Computed values

With rev-vdW-DF2, we obtain for the band of the antisymmetric Hf-N stretch of N bonded to two C and Hf (mixed with the rock of CH3 bonded to N; symmetric N-C stretch of CH3 bonded to N; one mode per cell) at the reacting site after the step Mg-O-H* + Hf(NMe2)4 → Mg-O-Hf(NMe2)3* + HNMe2 (earlier: MgCp2 binds at O-H and loses Cp as CpH, then H2O replaces the grafted group's Cp with OH, releasing CpH) on α-cristobalite SiO₂(101) slab bearing 4.9 single silanols (≡Si-OH) per square nanometer of surface (in-plane cell area of 1.6 nm²) (remark: the product may have lower forms) a mean length of the stretching bonds of 2.037 Å.